First-principles data

When HfCp(NMe2)3 adsorbed on TiN(111), with a full layer of O in the places of the next N (coverage 0.68 per nm², intact) is calculated with r2SCAN+rVV10 (remark: not checked against measurements; an idealized termination; a bond of the surface opens), the adsorption energy, negative when adsorption is favourable is -2.01 eV.
We ran vdW-DF2 on SiH2I2 adsorbed on Mo(110), with half a layer of O in threefold hollows (2×1) (coverage 0.89 per nm², intact) (remark: not checked against measurements; at best metastable, as a reacted form is lower in r2SCAN+rVV10) and found that its adsorption energy, negative when adsorption is favourable is -0.60 eV.
We ran optB88-vdW//rev-vdW-DF2 on adsorbed MoOBr$_{4}$ on Si-terminated Mo$_{3}$Si(110) (remark: the same calculation in rev-vdW-DF2 missed its lab check) and found that its surface binding energy of the adsorbate, E$_{b}$ (negative if bound) is -3.80 eV and its formation energy ΔE$_{f}$ with respect to solid molybdenum and gaseous HBr, H$_{2}$O and H$_{2}$ is -5.21 eV.
When SiHCl$_{3}$ on fluorinated wurtzite ZnO(10$\bar{1}$0) with 11.9 F/nm² (coverage 0.75 per nm², intact) is calculated with r2SCAN+rVV10 (remark: not checked against measurements; the surface is metastable, as it has a lower form; at best metastable, as a reacted form is lower in r2SCAN+rVV10), the adsorption energy, negative when adsorption is favourable is -0.55 eV.
We ran HSE06-D3//r2SCAN+rVV10 on CF$_{3}$COOH on the (100)-(2×1) face of diamond with one H per dimer atom (coverage 0.99 per nm², intact) (remark: not checked against measurements) and found that its adsorption energy, negative when adsorption is favourable is -0.27 eV.
We ran rev-vdW-DF2 on octafluorocyclobutane adsorbed on bare NiSi(010), in the setting Pnma, whose b is the shortest axis (coverage 0.89 per nm², intact) (remark: not checked against measurements; the thin slab distorts; the surface is metastable, as it has a lower form; at best metastable, as a reacted form is lower in r2SCAN+rVV10) and found that its adsorption energy, negative when adsorption is favourable is -0.27 eV.
When CH$_{4}$ adsorbed on the CH$_{3}$-precovered Al-terminated RuAl(100) surface (5.6 CH$_{3}$/nm²) (1.07 nm² cell) is calculated with optB88-vdW//rev-vdW-DF2 (remark: the same calculation in rev-vdW-DF2 missed its lab check on clean surfaces), the surface binding energy of the adsorbate, E$_{b}$ (negative if bound) is -0.21 eV and the change in adsorption energy relative to the clean surface (positive = weaker binding) is -0.06 eV.
We ran r2SCAN+rVV10 on ZrF$_{4}$ adsorbed on the α-cristobalite SiO$_{2}$ (101) surface (4.9 single silanols nm⁻²) (coverage 0.61 per nm², intact) (remark: this method missed its lab check) and found that its adsorption energy, negative when adsorption is favourable is -1.61 eV.